Calculated properties

Compound, Space group, System, Method, Result
monoclinic TlBC₄N₄, "C2/c, no. 15", "P at the C position (P_C), 1 out of 16", r²SCAN, calculated largest energy gap near the Fermi level 1.384 eV; calculated highest occupied to lowest unoccupied eigenvalue gap 1.384 eV
orthorhombic Zr₂CoGe, "Pmc2₁, no. 26", -, GGA-PBEsol, electronic density of states near the Fermi level (within about 0.4 eV) 0.875 states/eV per atom
Ru4Ni3, -, "(100) film, about 8 Å thick ({221} on the underlying cubic axes), with Fe for the outermost Ru", HSE, calculated band gap 0.00 eV
orthorhombic BaRhIn₂(001), "Cmcm, no. 63", 16.0 Å thick layer, rMS-RPBEl, electron work function 3.43 eV
Pt2In3, P-3m1, "(10-10) surface, 11.8 Å film", r²SCAN, mean NN distance 2.696 Å; film thickness (nucleus to nucleus) 10.66 Å; smallest interatomic separation 2.623 Å
trigonal Ti₆Bi₂As, "P31m, no. 157", "neutral As-on-Bi antisite defect (As_Bi), periodic cell with 27 atoms", HSE, electronic density of states near the Fermi level (within about 0.4 eV) 0.570 states/eV per atom
Au5Ag6Cu, Immm, "(001) surface, 12.0 Å film", r²SCAN, electron work function 4.54 eV
cubic Pd₇Te, "Fm-3m, no. 225", "neutral Te vacancy (V_Te), periodic cell with 32 atoms", r²SCAN, mean outward NN displacement Δr around the defect -0.058 Å; displacement d_max of the most displaced host atom 0.058 Å